Simulation summary

With r²SCAN+U, we obtain for CaNiScO4 in C2/c (remark: the magnetic order is undecided) a net magnetic moment of 0.0 μB/atom.

Calculations on Zn2InN in R-3m with r2SCAN meta-GGA yield a net magnetic moment of 0.0 μB/atom.

With r²SCAN+rVV10, we obtain for Au5SbS4 in P1 a net magnetic moment of 0.0 μB/atom.

With r2SCAN meta-GGA, we obtain for TiIn2Sn in P-62m a net magnetic moment of 0.0 μB/atom.

With r2SCAN meta-GGA, we obtain for La2PdIrO6 in P21/c a net magnetic moment of 0.0 μB/atom.

With r²SCAN+rVV10, we obtain for CrBi3As in P-1 a net magnetic moment of 0.0 μB/atom.

With r²SCAN+D4, we obtain for LiCdBi in F-43m a net magnetic moment of 0.0 μB/atom.

Calculations on Pb3TiO4 in Pnma with r²SCAN+U+rVV10 yield a net magnetic moment of 0.0 μB/atom.